DFT results

Q: What does LDA give for a face-centered cubic cobalt metal(111) slab (film 6.1 angstroms in thickness)?
A: The DOS within ~0.2 eV of EF is 1.388 states/eV per atom, the near-EF spin polarization is -77.19 % and the maximum site-projected spin moment is 1.709 μ_B.

Task: estimate the PBE+D3(BJ) result for a nanosheet of WMoAs2I2 (Pm) (2 ML).
Answer: DOS within ~0.2 eV of EF 0.414 states/eV per atom

Task: estimate the PBE result for a (110) slab of Li2GaPTe (about 10 Å thick, orientation given in the ordered crystal's axes, with copper in place of the outermost lithium) (remark: doubtful).
Answer: DOS within ~0.2 eV of EF 0.382 states/eV per atom

Task: estimate the LDA (VWN) result for WMo2 (Fmmm).
Answer: DOS within ~0.2 eV of EF 0.584 states/eV per atom

Q: What does r²SCAN give for Ni2AsSb (P-6m2)?
A: The DOS within ~0.2 eV of EF is 0.459 states/eV per atom and the ⟨vF⟩ is 6.276 10⁵ m/s.

Task: estimate the PBEsol result for a (10-10) slab of TaW2 (~8 Å thick ({211} of the parent cubic lattice)).
Answer: DOS within ~0.2 eV of EF 0.987 states/eV per atom

Q: What does PBE+D3(BJ) give for a (001) slab of AlCu (thickness ≈ 13 Å, indices referred to the ordered cell)?
A: The DOS within ~0.2 eV of EF is 0.259 states/eV per atom.

Task: estimate the PBEsol result for a face-centered cubic palladium(111) slab (film 17.9 angstroms in thickness).
Answer: DOS within ~0.2 eV of EF 2.215 states/eV per atom

Q: What does rev-vdW-DF2 give for LiSc2Ga2 (P4/mbm)?
A: The DOS within ~0.2 eV of EF is 0.752 states/eV per atom.

Task: estimate the PBE result for Co2Cu2Al (I4/mmm).
Answer: DOS within ~0.2 eV of EF 0.983 states/eV per atom, near-EF spin polarization -62.34 % and maximum site-projected spin moment 0.694 μ_B

Q: What does r²SCAN give for the (100) surface of CoPdSi2 (P21) (4.6 Å film)?
A: The DOS within ~0.2 eV of EF is 0.521 states/eV per atom.

Q: What does PBE give for a CoCu(11-20) slab (P-6m2) (film 5.0 angstroms in thickness)?
A: The DOS within ~0.2 eV of EF is 1.076 states/eV per atom, the near-EF spin polarization is -68.80 % and the maximum site-projected spin moment is 1.871 μ_B.

Task: estimate the LDA result for a Pd3Ni(001) slab (C2/c) (film 4.4 angstroms in thickness).
Answer: DOS within ~0.2 eV of EF 1.798 states/eV per atom, near-EF spin polarization -64.50 % and maximum site-projected spin moment 0.966 μ_B

Task: estimate the PBE result for HfTaC2 (P4/mmm).
Answer: DOS within ~0.2 eV of EF 0.266 states/eV per atom and ⟨vF⟩ 8.058 10⁵ m/s

Q: What does PBE give for a HfWN2(11-20) slab (P-6m2) (film 7.3 angstroms in thickness)?
A: The DOS within ~0.2 eV of EF is 0.294 states/eV per atom.

Task: estimate the WC result for a CoZn(10-10) slab (P6_3/mmc) (film 9.0 angstroms in thickness).
Answer: DOS within ~0.2 eV of EF 0.933 states/eV per atom, near-EF spin polarization -59.12 % and maximum site-projected spin moment 1.527 μ_B